DFT results

Ge2As2S5 (P-3m1) by LDA (remark: doubtful) → direction-averaged hole mass m_h (harmonic mean) 0.193 m_0
W6IrAl (Pm-3) by r²SCAN → near-Fermi-level density of states (DOS, window half-width ≈ 0.2 eV) 0.811 states/eV per atom
NaCdTeI (R3m) by PBEsol → computed lowest direct bandgap 1.332 eV
TiAuIn2 (P4/mmm), uniaxial strain ∥ [001]: -3.6% by r²SCAN → mean transverse normal strain 1.399 %
MgCd4Se2Te3 (R3m), external pressure of 6 GPa by HSE06 → computed energy gap 1.39 eV
LaAlGe (P6/mmm) by WC → near-Fermi-level density of states (DOS, window half-width ≈ 0.2 eV) 0.345 states/eV per atom
InAl2B2As5 (Imm2) by PBEsol → volume 19.5 Å³ per atom
NbPt2S3Se3 (P3m1) by PBEsol+DMFT → largest lasting magnetic moment of any d shell in the paramagnetic regime 0.200 Bohr magnetons, instantaneous d-shell moment (maximum over sites) 1.713 Bohr magnetons, quasiparticle mass enhancement factor m*/m_b 1.140
MgCdSTe (P3m1), uniaxial strain ∥ [0001]: +1% by r²SCAN → volume 29.2 Å³ per atom
YSc3O6 (R-3) by PET-OMat-S (machine-learned potential) → volume 13.4 Å³ per atom
Mg2SeTe (P3m1) by LDA → computed energy gap 1.71 eV
MgHfRuCu (F-43m) by PBEsol → heat of formation -0.20 eV/atom